- trigonal Sn2Se3 (space group P-3m1): r2SCAN+rVV10 real part of the relative permittivity at 633 nm 11, Im(ε) at 633 nm 3.7
- tetragonal Sc10C3Bi4 (space group I4/mmm): DFT-r2SCAN real part of the relative permittivity at 633 nm 4.5, Im(ε) at 633 nm 8.1
- rhombohedral SnV2C (space group R-3m): DFT-r2SCAN real part of the relative permittivity at 633 nm 0.73, Im(ε) at 633 nm 18
- tetragonal Hg2La3 (space group I4/mmm): DFT-r2SCAN real part of the relative permittivity at 633 nm -9.3, Im(ε) at 633 nm 24
- Hf3MnCo2 (space group P4/mmm): DFT-r2SCAN real part of the relative permittivity at 633 nm 11, Im(ε) at 633 nm 17
- monoclinic Zn6Ru2Ge (space group C2/m): DFT-r2SCAN real part of the relative permittivity at 633 nm 6.0, Im(ε) at 633 nm 18
- hexagonal SnPdY (space group P-62m): DFT-r2SCAN real part of the relative permittivity at 633 nm 4.1, Im(ε) at 633 nm 13
- orthorhombic AuGeS (space group Pca2_1): DFT-r2SCAN real part of the relative permittivity at 633 nm 6.9, Im(ε) at 633 nm 24